PBEsol on HSE06 geometries gives the complex formed by N on a lattice site and Se on a lattice site (N_Si–Se_Si) in Si (charge 0, spin 1/2, about C3v symmetry, nucleus: Si with 1 N at 1.83 Å and 3 Si at 2.36 to 2.43 Å, 4.62 Å from the atom with the most spin, mean of 3 alike) (remark: the cell is far too small for this state; sensitive to the k-mesh; rough, as it's sensitive to the k-mesh; the isotropic part lacks core polarization) an isotropic ²⁹Si hyperfine coupling a of -3.79 MHz and an axial ²⁹Si hyperfine coupling b (A∥ = a + 2b) of -1.23 MHz.